Computed values

Formula, Case, Functional, Remark, ¹⁷O quadrupole coupling C_Q (eQV_zz/h) [MHz]
amorphous InGaZnO4 of low density (5.24 g/cm³), "O atom (bonded to 2 In and 1 Ga; 2.53 Å from the defect) at interstitial H (charge -1; as a hydroxyl; nearest metals Ga at 2.4 Å, Zn at 2.5 Å, Ga at 3.1 Å, Ga at 3.6 Å and Zn at 3.6 Å)", LAK on r²SCAN geometries, "such values missed their lab check; a learned potential made the glass; it may ionize in a larger cell; metals trap two of the electrons, and in HSE06 such forms are almost never as stable as charge +1; includes a lasting rearrangement of the glass", -4.66